TaNbB$_{3}$ (space group Cmcm)
functional: r2SCAN meta-GGA
shear modulus: 228 GPa
Young's modulus: 546 GPa
Poisson ratio: 0.20
density: 10.2 g/cm³
hydrostatic bulk modulus: 300 GPa
universal anisotropy index: 0.12

HfZr$_{2}$N (space group Immm)
functional: r2SCAN meta-GGA
volume: 18.1 Å³ per atom